First-principles data

GdCuGe in P63/mmc by r2SCAN → volume per atom 19.5 Å³ per atom
GaSbSe in Cm, P = 2 GPa by r²SCAN+rVV10 → volume per atom 27.4 Å³ per atom
Sr5Ag in P4/mmm by r2SCAN → volume per atom 46.5 Å³ per atom
HfAl4C5 in R-3m by PBEsol → volume per atom 10.2 Å³ per atom
Pb4MgS2Se3 in R-3m by PET-OMat-S (machine-learned potential) → volume per atom 27.0 Å³ per atom
RuCoPt2Al6 in P3m1 by HSE12 → volume per atom 15.0 Å³ per atom
Hf3Zr3PtSb2 in P-62m, +1% biaxial strain parallel to (0001) by r2SCAN → volume per atom 21.8 Å³ per atom
AgAlTiSe4 in I-4 by PBEsol → volume per atom 25.1 Å³ per atom